Calculated properties

With r²SCAN+rVV10, we obtain for BiGaSe3 in Ama2 an effective mass of holes in the a direction of 0.59 m_e, a m*h,b of 1.6 m_e and an effective mass of holes in the c direction of 4.0 m_e.

Calculations on K2Ca(CO3)2 in R-3m with DFT (r2SCAN) yield a hole effective mass mh* in the (001) plane of 1.8 m_e and an effective mass of holes in the c direction of 15 m_e.

With r²SCAN+U, we obtain for ZnMnO2 in Pna21 a m*h,b of 1.2 m_e and an effective mass of holes in the c direction of 7.4 m_e.

With DFT (r2SCAN), we obtain for Li5AuO4 in C2/m an effective mass of holes at an angle of 6° to [101] of 1.7 m_e, a m*h,b of 3.4 m_e and an effective mass of holes at an angle of 6° to [10−1] of 6.1 m_e.